First-principles data

r2SCAN on r2SCAN+rVV10 geometries run on β-Si3N4(0001) surface with 6.0 NH2 and 6.0 NH groups per nm², Cl atom (in BCl2; bonded to B; one of 2 alike) of the adsorbed product of the step N-H* + BCl3 → N-BCl2* + HCl, surface coverage 0.67 nm⁻² (remark: the product may have lower forms) finished: Bader charge of Cl (ground state) = -0.73 e, Bader charge of Cl (with the core hole, counting its charge) = 0.04 e, adsorbate's gain of Bader electrons with the core hole (which overstates the charge transfer) = 0.19, range of the initial-state Cl 2p3/2 shifts over the like atoms (highest less lowest) = 0.18 eV
r2SCAN on r2SCAN+rVV10 geometries run on pristine Ir(111), Cl atom (bonded to 3 Ir of the surface) of reacted SiMe2Cl2 (split into C2H6ClSi (on Ir) and Cl (on Ir)), surface coverage 0.98 nm⁻² (remark: other products may be lower) finished: Bader charge of Cl (ground state) = -0.37 e, Bader charge of Cl (with the core hole, counting its charge) = 0.00 e, adsorbate's gain of Bader electrons with the core hole (which overstates the charge transfer) = 0.67